Compound & Symmetry & Theory & Result \\
\hline
Sr$_3$Zn$_5$ & C2/m & r²SCAN & nearest neighbours (Zn–Zn) 2.49 Å; nearest neighbours (Sr–Zn) 3.20 Å \\
RbNpTiO$_5$ & C2/c & r²SCAN & nearest neighbours (Ti–O) 1.80 Å; nearest neighbours (Np–O) 2.08 Å; nearest neighbours (Rb–O) 2.75 Å \\